Computed values

[HSE06 ΔSCF on r2SCAN geometries] amorphous InGaZnO4 of low density (4.75 g/cm³), nearest metal to an H on metal at an O vacancy holding one H (charge +1) (remark: not checked against measurements; a learned potential made the glass; some sites include a lasting rearrangement of the glass): site-to-site variation (1σ) in the Ga 2p core-level shift across the 13 sites where the atom in question is Ga = 0.33 eV
[r2SCAN ΔSCF] amorphous InGaO_x (In/Ga = 1/1), metal with a share of the trapped electrons at interstitial H (charge -1; with two electrons trapped on metals) (remark: not checked against measurements; a learned potential made the glass; some sites may ionize in a larger cell; most sites include a lasting rearrangement of the glass; most sites are probably less stable than at charge +1): site-to-site variation (1σ) in the Ga 2p core-level shift across the 11 sites where the atom in question is Ga = 0.32 eV